Simulation summary

r²SCAN predicts that an oxygen divacancy (VO–VO) in GaInO$_{4}$Zn [P2/m] (host with row-type Ga–Zn order, defect in charge state 0 on the O site (neighbors: 2 Ga at 1.88–2.15 Å, 2 Zn at 1.97 Å)) (remark: such values missed their lab check, which had only other elements) has an initial-state Ga 2p core-level shift (CLS) in binding energy vs. pristine bulk, mean over 2 atoms 1.6 Å from the defect centre of 0.26 eV and an initial-state Zn 2p core-level shift (CLS) in binding energy vs. pristine bulk, mean over 4 atoms 2.6 Å from the defect centre of 0.81 eV.
r²SCAN with HSE06 band edges gives substitutional La on the Al site (LaAl) in ordered Ga$_{0.125}$Al$_{0.875}$N [Cm] (ordered alloy, Wyckoff position 2a, coordinated by 4 N at an average distance of 1.90 Å) a most positive stable charge state of 1 e and a lowest stable defect charge state of 0.00 e.